Si–Si dimer with its dangling bonds capped by –H (left) and –OCH3 (right) under an applied strain of −1% by VASP (PBE, half hole) → core-level shift (CLS) of O 1s -0.13 eV, Si 2p core-level shift of the left atom 0.26 eV
+0.5% strained H2N-Si-O-Si(O)-F surface dimer by VASP (PBE, half hole) → core-level shift (CLS) of O 1s -0.77 eV, shift in 2p binding energy of the Si atom on the right 2.25 eV
surface with Cl–Si(O)(O)–S–Si–OH dimers at an applied strain of −1.2% by r2SCAN ΔSCF with a full core hole → core-level shift (CLS) of O 1s -0.12 eV, shift in 2p binding energy of the Si atom on the right 1.35 eV